First-principles data

[r²SCAN+rVV10] fluorinated anatase TiO2(101), with 10.3 F per nm², top Ti atom (originally bonded to 4 O and 2 F) carrying 2 I (the surface has 2 F fewer), 1.16 nm² cell (remark: a state may be metastable): Ti Bader charge = 2.12 e, Σq_Bader over the ligands = -0.71 e, outward displacement of the Ti atom = 0.16 Å, shortest bond length between the Ti atom and the surface = 1.93 Å, number of remaining Ti–surface bonds = 4